Computed values

Calculations on K2RuTe3O12 (No. 166) with r2SCAN yield a net magnetic moment of 0.00 μB/atom.
With r2SCAN, we obtain for La3Pt2Cu2Ge4 (No. 71) a wavelength (dip in reflectance) of 410 nm and a reflectance (dip in reflectance) of 37 %.
Calculations on Cs4AuCl3 (No. 65) with HSE06 yield a computed least direct gap of 4.11 eV, a computed band gap with spin-orbit coupling of 3.93 eV and a computed least direct gap with spin-orbit coupling of 4.04 eV.
With r²SCAN+rVV10, we obtain for C7H5Br2NS (No. 14) a nearest neighbours (H–N) of 1.03 Å, a nearest neighbours (C–H) of 1.08 Å, a nearest neighbours (C–C) of 1.38 Å, a nearest neighbours (C–S) of 1.65 Å and a nearest neighbours (C–Br) of 1.89 Å.
Calculations on Tl2HgPdCl6 (No. 12) with r²SCAN+rVV10 yield a formation energy of -0.97 eV/atom.
Calculations on MnGaNbO6 (No. 102) with r²SCAN+U yield a net magnetic moment of 0.00 μB/atom.
With r2SCAN, we obtain for TaFeRuGe (No. 216) a mean Bader charge (Ta) of 1.19 e, a mean Bader charge (Fe) of -0.06 e, a mean Bader charge (Ru) of -0.96 e and a mean Bader charge (Ge) of -0.18 e.
Calculations on Cu2MnIn (Fm-3m) with r2SCAN yield a shear modulus of 37.3 GPa, a Young's modulus of 101 GPa, a Poisson ratio of 0.35, a density of 8.39 g/cm³, a hydrostatic bulk modulus of 111 GPa and a universal anisotropy index of 7.2. Measurements on it find a density of 8.24 g/cm³ (Heusler).
Calculations on La2In3 (No. 127) with r2SCAN (remark: metallic, and in good metals electrons carry most of the heat) yield a bulk over shear modulus of 1.99, a longitudinal sound speed of 3.61 km/s, a transverse sound speed of 1.98 km/s, a mean sound speed of 2.21 km/s, a Debye temperature of 211 K and a minimum lattice thermal conductivity of 0.43 W/(m K).
Calculations on Ba19In9N9 (C2/m) with r²SCAN+rVV10 yield a nearest neighbours (Ba–N) of 2.45 Å and a nearest neighbours (In–In) of 2.94 Å.
Calculations on La2MgIr3P4 (P-4m2) with r2SCAN yield a colour CIELAB (L*) of 67, a colour CIELAB (a*) of 1, a colour CIELAB (b*) of 1 and a colour CIELAB (C*) of 1.
With r²SCAN shifted to the HSE06 gap, we obtain for Y2MgS4 (Cmc21) a refractive index at long wavelengths of 2.41, an electronic permittivity of 5.82, a refractive index at 589 nm of 2.54, a birefringence at long wavelengths of 0.065, a birefringence at 589 nm of 0.081 and an onset of direct absorption at 1 per μm of 3.12 eV.